DFT results

SiGe [I-4m2, No. 119] by GGA-PBE => density of states within about 0.2 eV of the Fermi energy 0.374 states/eV per atom, mean Fermi speed 12.93 10⁵ m/s